Within RPBE//r²SCAN+rVV10, the etch step (*Si)SiCl3 → *SiCl + SiCl2(g) (SiCl2 leaving; once the site has reacted with 2 HCl) on mono-Cl-terminated Si(100)-(2×1) (one Cl bonded to each dimer atom) (A = 1.18 nm² per surface cell) (remark: r2SCAN+rVV10 missed its lab check on barriers; includes the strain of a crowded layer) is found to have a forward activation energy of 1.41 eV and a reverse reaction barrier with the products still adsorbed of 1.32 eV.
The etch step (*N)2(*NH)SiBr + HF(g) → (*N)2SiBrF···*NH2 (HF adding across the Si-N back bond (to *NH)) on β-Si3N4(0001) with NH2 and NH coverages of 6.0 and 6.0 nm⁻² (1.50 nm² slab model) was studied in RPBE//r²SCAN+rVV10 (remark: r2SCAN+rVV10 missed its lab check on barriers; a higher saddle may lie on the way), where its E(TS) − E(adsorbed reactants) equals 1.70 eV and its energy of the transition state with respect to the infinitely separated reactants equals 1.37 eV.
Within RPBE//r²SCAN+rVV10, the etch step (*O)2GeF2 + HCl(g) → (*O)GeClF2 + *OH (HCl breaking the Ge-O back bond; once the site has reacted with 1 HF; Ge in place of the reacting Si atom) on α-cristobalite SiO2(101) surface with 4.9 single silanols/nm² (1.63 nm² slab model) (remark: r2SCAN+rVV10 missed its lab check on barriers) is found to have an E(TS) − E(adsorbed reactants) of 1.31 eV, an energy of the transition state with respect to the infinitely separated reactants of 1.22 eV and an activation energy of the reverse reaction of 1.62 eV.
The etch step (*Si)2Si(OH)2 + H2O(g) → (*Si)Si(OH)3 + *SiH (H2O breaking the Si-Si back bond; once the site has reacted with 1 H2O) on (2×1)-reconstructed Si0.5Ge0.5(100) surface with each dimer atom terminated by one hydrogen atom (initial d(Si–O) = 1.64 and 1.65 Å, d(Si–Si) = 2.36 and 2.36 Å at the reacting Si, 2.36 Å bond cleaved, 1.22 nm² supercell) was studied in HSE06-D3(BJ)//r²SCAN+rVV10 (remark: r2SCAN+rVV10 missed its lab check on barriers; one random arrangement of the alloy), where its E(TS) − E(adsorbed reactants) equals 1.31 eV, its energy of the transition state with respect to the infinitely separated reactants equals 0.81 eV and its activation energy of the reverse reaction equals 1.58 eV.
The reaction C4H7O* + H2 → butanal + H* at a full inhibitor layer of butanal (bound by butanal → C4H7O* + ½ H2; 4.0 per nm²) on clean W(110) (slab cell with a surface area of 1.48 nm²) was studied in r²SCAN+rVV10 (remark: this method missed its lab check on layers' densities and losses; a lower path may exist; the saddle may be that of another motion), where its ETS − EIS, with the adsorbed state as initial state (IS) equals 1.11 eV and its energy of the transition state with respect to the separated reactants equals 1.06 eV.